HISS gives a Na interstitial in alpha-quartz silicon dioxide (total spin moment of 0 μB in the +1 charge state and 1 μB in the 0 charge state) (remark: one charge is never the lowest (negative U); one vibration describes it poorly; from an extrapolated curve; such values missed their lab check) a Huang–Rhys factor for lattice relaxation after the charge-state change +1 → 0, evaluated in charge state 0 of 110.